orthorhombic caesium lead bromide was studied in HSE06, where its enthalpy of formation equals -1.42 eV per atom.